Calculated properties

Within r²SCAN, rhombohedral CSi13 (No. 160) is found to have a volume of 18.8 Å3/atom.
Within r²SCAN, triclinic GaSe2 (No. 1) is found to have a cell parameter a of 3.883 Å, a cell length c of 7.100 Å, a density ρ of 4.827 g/cm³, a mean nearest-neighbour (NN) spacing of 2.380 Å and a mean nearest-neighbour (NN) distance of selenium for a coordination number of 2 of 2.413 Å.
Within PBEsol, GePtO4 (Cmmm) is found to have a theoretical bandgap energy of 0.00 eV.
Within HSE06, tetragonal ordered Sn0.5Si0.5O2 (No. 82) (at 7.5 GPa) is found to have a theoretical bandgap energy of 4.80 eV.